First-principles data

r²SCAN run on Ce2MgNi2 (space group P4/mbm) finished: mean interband ε2 from 800 to 2500 nm = 44
r²SCAN run on Au2CuPt (space group P4mm) finished: mean interband ε2 from 800 to 2500 nm = 30
r²SCAN+rVV10 run on Bi4Zn2Sr3 (space group C2/m) finished: mean interband ε2 from 800 to 2500 nm = 4.5
r²SCAN run on Zn3Pt12Nb (space group P4/mmm) finished: mean interband ε2 from 800 to 2500 nm = 44